First-principles data

PbFCl-type barium hydride chloride by r2SCAN → max. polar LO freq. 996 cm⁻¹
CuInGa4Se8 [P-42m] by r2SCAN and r2SCAN+rVV10 → max. polar LO freq. 285 cm⁻¹
Cu3TeS3F [R3m] by r2SCAN → max. polar LO freq. 359 cm⁻¹
Mg2GaSbO6 [R3] by r2SCAN → max. polar LO freq. 753 cm⁻¹
Na3CrCl6 [P-31c] by r2SCAN+U and HSE06 → max. polar LO freq. 350 cm⁻¹
K2Mn(SeO4)2·2H2O [P-1] by r2SCAN+U and HSE06 → max. polar LO freq. 3579 cm⁻¹
potassium tetrahydridozincate [Pnma] by r2SCAN → max. polar LO freq. 1591 cm⁻¹
AgPd(BF4)F2 [P1] by r2SCAN → max. polar LO freq. 1174 cm⁻¹
La4N2S3 [C2/m] by r2SCAN and r2SCAN+rVV10 → max. polar LO freq. 607 cm⁻¹
RbLi2Ga2(BO3)3 [P2/c] by r2SCAN → max. polar LO freq. 1448 cm⁻¹
Ni4Nb2O9 [Pbcn] by r2SCAN+U and HSE06 → max. polar LO freq. 868 cm⁻¹
KNp(SO4)2 [P-1] by r2SCAN and HSE06 → max. polar LO freq. 1256 cm⁻¹